Calculated properties

| formula | system | method | remark | lower limit of log10 r_uptake(Cu(111)) − log10 r_uptake(SiOCH) at 150 °C | lower limit of log10 r_uptake(Cu(111)) − log10 r_uptake(SiOCH) at 250 °C | lower limit of log10 r_uptake(Cu(111)) − log10 r_uptake(SiOCH) at 350 °C | upper limit of the log10 uptake-rate ratio Cu(111)/SiOCH at 150 °C | upper limit of the log10 uptake-rate ratio Cu(111)/SiOCH at 250 °C | upper limit of the log10 uptake-rate ratio Cu(111)/SiOCH at 350 °C |
|---|---|---|---|---|---|---|---|---|---|
| bare Cu(111) against SiOCH (modelled by methylated amorphous SiO2 with 2.8 Si-CH3 and 1.4 OH per nm²) | initial uptake of methoxo(methyl)bis(methylcyclopentadienyl)hafnium with no inhibitor, precursor supplied at 10 Pa | transition-state theory on rev-vdW-DF2//r2SCAN+rVV10 (no better than guessing on published processes) | this method missed its lab check on sticking probabilities; first steps on ideal surfaces, not a film's selectivity; one patch of a glass that a learned potential made; the limits are for a further step that takes 1 s or no time; the slab may have a lower form; this approach missed its lab check on selectivity; uptake on Cu(111) may be too high | -8.1 | -6.4 | -5.2 | 0.1 | 0.3 | 0.5 |